N on Sb's site in free-standing monolayer antimonene (buckled honeycomb) was studied in HSE06 (remark: not checked against measurements), where its defect formation energy in the neutral charge state, with chemical potentials set by N2 gas and solid Sb equals 2.22 eV and its formation energy when neutral (with Sb from the monolayer itself and the rest from the elements) equals 2.28 eV.